First-principles data

r²SCAN on HSE06 geometries predicts that Sn on Si's site in α-quartz SiO2 in P3221 (charge -1, spin 1/2, about C1 symmetry) (remark: a lower, rearranged state exists) has a net spin magnetization summed over all O sites of 0.55 electrons, a net spin magnetization summed over all Si sites of 0.01 electrons and a net spin magnetization summed over all Sn sites of 0.44 electrons.
PBEsol on HSE06 geometries predicts that a tungsten dopant on a titanium site (W_Ti) in rutile titanium dioxide in #136 (charge +1, spin 1/2, about D2h symmetry) has a net spin magnetization summed over all O sites of 0.12 electrons, a net spin magnetization summed over all Ti sites of 0.50 electrons and a net spin magnetization summed over all W sites of 0.38 electrons.